{"compound": "ZnO with dual cation substitution by Na (8.33%) and In (8.33%) in the layered-hexagonal (h-BN-type) phase, layers held planar", "system": "zero stress, one Zn40Na4In4O48 special quasirandom structure (SQS)", "method": "r2SCAN+rVV10", "Bader charge of Zn (average) [e]": 1.30, "Bader charge of Na (average) [e]": 0.85, "Bader charge of In (average) [e]": 1.88, "Bader charge of O (average) [e]": -1.31}
{"compound": "cubic Dy2O3", "system": "Ag-for-Dy substitution, Wyckoff 8a site, 6-fold coordinated by O, mean neighbour distance 2.28 Å", "method": "r2SCAN", "remark": "the spin is unsure", "unpaired electron count excluding 4f shells at charge +2": 0.0, "unpaired electron count excluding 4f shells at charge +1": 1, "unpaired electron count excluding 4f shells at charge -1": 1, "unpaired electron count excluding 4f shells at charge -2": 0.0}
{"compound": "monolayer of MoS2 with S replaced by O at 2.9 per nm²", "system": "recoil ejection of Mo from the surface, θ = 0° kick along the outward normal to Mo, anchored by 4 Mo-S and 2 Mo-O bonds, 1.66 Å below the highest atom, 1.40 nm² cell, 0 K", "method": "r2SCAN molecular dynamics", "remark": "not checked against measurements; it probably has to squeeze past another atom", "E_th for recoil ejection [eV]": 19.3, "threshold recoil energy divided by the unrelaxed removal energy": 1.38}
{"compound": "polar Pca2₁ Hf0.5Zr0.5O2 with cation-site fractions of 3.12% Ba and 3.12% W", "system": "zero stress, one Hf15Zr15BaWO64 special quasirandom structure (SQS)", "method": "LDA", "direction-averaged clamped-strain static permittivity": 24.6, "low-frequency dielectric constant along [100], the long axis, at constant strain": 21.7, "constant-strain static dielectric constant, b-axis component": 27.3, "low-frequency dielectric constant along [001], the polar axis, at constant strain": 24.9}
{"compound": "non-crystalline ZrF4", "system": "reaction Zr* + 4 F* + PMe3(g) → Zr vacancy + ZrF4(PMe3)(g) at a top Zr atom (originally bonded to 6 F), simulation cell with a 1.39 nm² cross-section parallel to the surface", "method": "RPBE//r2SCAN+rVV10", "remark": "not checked against measurements; one site of one small amorphous model", "energy change of the overall reaction per etched atom [eV]": 0.82}
{"compound": "w-AlN", "system": "Ge-for-Al substitution paired with a Mg-for-Al substitution, charge +1, spin 1/2, about Cs symmetry, nucleus: Al with 4 N at 1.89 Å, 2.86 Å from the atom with the most spin", "method": "HSE06", "remark": "the isotropic part lacks core polarization", "smallest-magnitude principal component of A(²⁷Al) [MHz]": 8.76, "principal ²⁷Al hyperfine coupling of second-largest magnitude [MHz]": 8.76, "aluminum-27 A-tensor principal value with the largest magnitude [MHz]": 10.0}
{"compound": "P63mc InN containing 2.0×10²¹ cm⁻³ of Te_N substitutional defects (6.25% of N sites)", "system": "neutral dopants on a regular lattice, r2SCAN cell of the dopant-free crystal, SOC off", "method": "TASK on r2SCAN geometries", "remark": "not checked against measurements", "carrier group velocity at the Fermi surface divided by that of the pristine host band, corrected for the array's zone folding": 0.96, "spectral weight of the band crossing E_F after unfolding [%]": 75, "Te character of the band at the Fermi surface [%]": 1.3, "Fermi-surface band character from the original atom on the dopant site, before substitution [%]": 3.9}
{"compound": "ZrHfO4", "space_group": "No. 7", "system": "Si-for-Hf substitution paired with an O vacancy, 2Hf+1Zr-coordinated O site (mean 2.11 Å), net spin polarization 0 μB in the 0 charge state and 1 μB in the -1 charge state, 0 state taken in its metastable configuration", "method": "r2SCAN", "remark": "one vibration describes it poorly; from an extrapolated curve; such barriers missed their lab check, and real ones can be far lower", "classical barrier to electron trapping by the defect in charge state 0, from configuration-coordinate curves [eV]": 0.04, "ΔE_b for e⁻ capture (Marcus), initial charge state 0 [eV]": 0.02}
{"compound": "aqueous cleavage of the Si-N bond of SiCl(OH)2-NHSiH3 (a cluster model of nitride with leftover Cl) by HF2⁻ with NH4⁺", "system": "3 additional explicit water molecules, 1 M preassociated etchant, associative pathway", "method": "PBE0-D3(BJ)/SMD//B3LYP-D4", "remark": "this method missed its lab check", "G(reactant complex) − G(separated reactants) at 25 °C [kJ mol⁻¹]": 7.6, "G_rel of the Si–F bond-forming, H-transfer transition state TS1 (25 °C, zero at separated reactants) [kJ mol⁻¹]": 44.0, "G(first intermediate, adduct) − G(separated reactants) at 25 °C [kJ mol⁻¹]": 8.6, "free energy of the second transition state (2 hydrogen transfers) with respect to the isolated reactants at 25 °C [kJ mol⁻¹]": 18.8, "ΔG(separated reactants → adduct Int2) at 25 °C [kJ mol⁻¹]": -2.0, "ΔG‡ for Si-N bond cleavage via TS3 measured from the separated reactants at 25 °C [kJ mol⁻¹]": 8.4}
{"compound": "a Si vacancy near the interface of SiO2 on 4H-SiC(1-100)", "system": "1.1 Å into the 4H-SiC from interface 2, at a site bonded to 3 C + 1 O", "method": "TASK", "remark": "one site in one model; the defect moves or rebonds away from this site; the same calculation in HSE06 missed its lab check", "Hubbard U of the defect level, U_eff, with q = +1 as the middle charge state [eV]": 0.53}
{"compound": "SiH3SiHSiH3 adsorbed on Si-terminated NbSi2(10-12) precovered with 9.1 Cl per nm²", "system": "1.53 nm² cell", "method": "rev-vdW-DF2", "remark": "the surface itself rearranges; the layer rearranges into a higher form than its reference, and a lower one may exist; the layer has a lower arrangement that the search missed; the search may have missed a lower arrangement of the layer; may include a further rebuilding of the surface", "shortest bond from adsorbate Si to surface Si [Å]": 2.39, "maximum Si–H bond distance in the adsorbate [Å]": 1.50, "largest Si-Si bond length inside the adsorbate [Å]": 2.36}
{"compound": "Si₂Ge-back-bonded Ge dangling bond near the interface of SiO2 with strain-free Si0.75Ge0.25(001)", "system": "1.4 Å into the Si0.75Ge0.25 from interface 1, total charge 0, reaction: Ge• + H2O → Ge-OH + H", "method": "r2SCAN+rVV10 + transition-state theory with a kT/h prefactor", "remark": "one path at one site in one model; the released atom ends up bonded, not free; more than one step, with one saddle converged; the products have a lower arrangement; not checked against measurements", "log10 of the ZPE-corrected reverse rate constant in s⁻¹ at 125 °C": 3.5, "log10 of the ZPE-corrected reverse rate constant in s⁻¹ at 400 °C": 7.5}
{"compound": "Al3Ni2", "space_group": "No. 164", "system": "Au-for-Ni substitution", "method": "optB86b-vdW on r2SCAN geometries", "remark": "not checked against measurements", "heat of solution of gold (references: bulk Au and bulk Ni) [eV]": 0.75}
{"compound": "boundary diffusion of Nb along the Σ13 (431)[-111] symmetric tilt GB in body-centered cubic Mo", "method": "r2SCAN", "remark": "this method missed its lab check", "E_m of the Nb–vacancy complex on Mo sites, ∥ [-111] [eV]": 1.62, "E_m of the Nb–vacancy complex on Mo sites, ∥ [2-57] [eV]": 1.89, "E_m of the Nb interstitial/interstitialcy along [-111] [eV]": 1.67, "E_m of the Nb interstitial/interstitialcy along [2-57] [eV]": 1.67}
{"compound": "V_N center near the BN (hexagonal)/WSe2 (monolayer) interface", "system": "5.1 Å into the h-BN from interface 1, at a site bonded to 3 B, Fermi level at the VBM of monolayer WSe2, against N2 molecules", "method": "HISS", "remark": "one site in one model; not checked against measurements", "formation energy (q = 0) [eV]": 8.65}
{"compound": "gaseous ZnEtBr", "system": "name: bromo(ethyl)zinc", "method": "G0W0@ωB97X-D3(BJ)//ωB97X-D3(BJ)", "binding energy of occupied level 1, counted from the highest, with levels of like energy grouped [eV]": 10.1}
{"compound": "gaseous Hf(allyl)(NMe2)3", "system": "name: (allyl)tris(dimethylamido)hafnium", "method": "ωB97M-V//ωB97X-D3(BJ)", "positive-ion energy change on relaxing from the neutral's geometry [eV]": -0.62}
{"compound": "amorphous In-Ga-Zn-O (In:Ga:Zn = 2:1:1)", "system": "nearest metal to an H on metal at an O vacancy holding two H (charge 0)", "method": "r2SCAN ΔSCF", "remark": "not checked against measurements; a learned potential made the glass; some sites include a lasting rearrangement of the glass", "highest indium 3d binding-energy shift among the 8 sites occupied by indium, with that element's mean in the defect-free film taken as zero [eV]": 0.64, "site-to-site variation (1σ) in the In 3d core-level shift across the 8 sites where the atom in question is In [eV]": 0.22, "average In 3d BE shift for the 5 sites with 4 O and 1 H nearest neighbors (vs. the In mean in the defect-free film) [eV]": 0.28, "average In 3d BE shift for the 3 sites with 5 O and 1 H nearest neighbors (vs. the In mean in the defect-free film) [eV]": 0.08}
{"compound": "SiF2CH3* dissociation to SiFCH3* and F* on C54-phase TiSi2(131) with mixed Si/Ti termination (indexed with a < b < c)", "method": "rev-vdW-DF2", "remark": "a reactant or product has no intact minimum; further bonds break past the saddle", "d_TS(Si-F), breaking bond [Å]": 2.04, "magnitude of the TS imaginary frequency with the slab atoms held fixed [cm⁻¹]": 147, "q_ads(TS), net Bader charge [e]": -0.59, "ZPE correction to the forward barrier [eV]": -0.01}
{"compound": "aqueous oxidation of the Si-Si bond of SiH2-SiH2 in the ring SiH2(SiH2)5 (a cluster model of amorphous silicon) by peracetic acid", "system": "+3 explicit H2O, 1 M etchant, 1-step oxidation", "method": "PBE0-D3(BJ)/SMD//B3LYP-D4", "remark": "this method missed its lab check; the change with temperature is unreliable", "decadic logarithm of the Eyring–Polanyi rate per bond in s⁻¹ at 80 °C with etchant at 1 mol dm⁻³": -4.1}
{"compound": "the reaction SiH3CH3* → SiH2CH3* + H* on Ni/Si-terminated NiSi(111) precovered with 0.6 iPr-dad per nm²", "system": "1.54 nm² cell, iPr-dad: 1,4-diisopropyl-1,4-diazabutadiene", "method": "RPBE//rev-vdW-DF2", "remark": "the saddle is mainly another motion than the bond's breaking", "reverse reaction barrier with respect to separately adsorbed products [eV]": 1.43, "E_TS − E(gas-phase reactant) [eV]": 0.52}
{"compound": "polar orthorhombic HfO2", "space_group": "No. 29", "system": "C-for-O substitution paired with a C-for-O substitution, charge -1, at a 4-fold site of O, C1 symmetry, local vibrational mode: the highest of 2, mainly a stretch of C-C", "method": "HSE06 at r2SCAN's lattice", "remark": "its lab check passed, but had no case like this", "harmonic vibrational frequency [cm⁻¹]": 1087}
{"compound": "α-cristobalite SiO2(101) with 2.4 OSiMe3 and 2.4 OH per nm²", "system": "C atom (in CH2; bonded to 2 H, and to C and Si of the surface) of reacted CH2 (turned into C2H5 (with CH3 from the slab, on Si)), coverage 0.61 per nm²", "method": "r2SCAN on r2SCAN+rVV10 geometries", "remark": "one of several forms of this termination; other products may be lower", "C Bader charge (ground state) [e]": -0.66, "final-state Bader charge of C, including the core-hole charge [e]": -1.35, "increase in the adsorbate's Bader electron population with the core hole (an overestimate of the charge transfer)": 0.73}
{"compound": "C-doped GaAlAs2 (P-4m2, 1.56% of As sites substituted, 3.4×10²⁰ cm⁻³)", "system": "long-range-ordered alloy, regularly spaced neutral dopants, constrained to the pristine r2SCAN cell, no SO coupling", "method": "r2SCAN", "remark": "not checked against measurements", "Fermi level depth below the valence band maximum (undoped host, rigid-band approximation, same hole concentration) [eV]": 0.122, "electronic density of states at E_F from the undoped band structure, held rigid with the same number of valence band holes [per eV per cm³]": 4.7e+21}